Simulation summary

With r2SCAN on HSE06 geometries, we obtain for the carbon-antimony pair (C_i–Sb_Si) in diamond cubic silicon (space group Fd-3m, No. 227) (charge +2, spin 1/2, about Cs symmetry, nucleus: Si with 4 Si at 2.29 to 2.36 Å, 3.39 Å from the atom with the most spin, mean of 2 alike) an integrated spin magnetization in the atom's Voronoi volume of 0.035 electrons.